Calculations on Sc6Nb3C8 (P-31m) with LDA yield an energy of formation of -0.64 eV/atom. Calculations on the (001) surface of Ra2AuI3 (P21/m) with r2SCAN+rVV10 yield a surface energy of 0.36 J/m2. Calculations on a (11-22) slab of YTh2 (P6/mmm) with r2SCAN yield a work function of 3.22 eV. With r2SCAN, we obtain for NiCo2Te6 (C2/m) a density of 7.76 g/cm³, an energy above competing phases of 42 meV/atom, a cohesive energy of 3.23 eV/atom and a states at Fermi level of 0.42 per eV per atom. With r2SCANh, we obtain for Ag23CdCAs7S32 (P1) a density of 4.87 g/cm³. With r2SCAN+rVV10, we obtain for ZnGeO3 ilmenite an energy of formation of -1.82 eV/atom. Calculations on Zn47Cr15Zr2N64 (Cm) with r2SCAN yield a volume of 11.4 Å³/atom. Calculations on the (10-10) surface of CaAl3 (P63/mmc) with r2SCAN+rVV10 yield a surface energy of 0.86 J/m2. Calculations on Cu12Hg6Sn5SiTe24 (C2) with HSEsol yield a computed band gap of 0.49 eV. Calculations on Sc3Ti2B4C2H2 (R-3m) with r2SCAN yield a density of 3.90 g/cm³, an energy above competing phases of 39 meV/atom, a cohesive energy of 5.94 eV/atom and a states at Fermi level of 0.20 per eV per atom. With r2SCAN, we obtain for a (0 0 1) slab of TmV17B36 (Pmmm) a surface energy of 2.63 J/m2. Calculations on YHf2ZrN5 (Cmcm) with r2SCAN yield a density of 8.85 g/cm³, an energy above competing phases of -26 meV/atom and a cohesive energy of 7.09 eV/atom.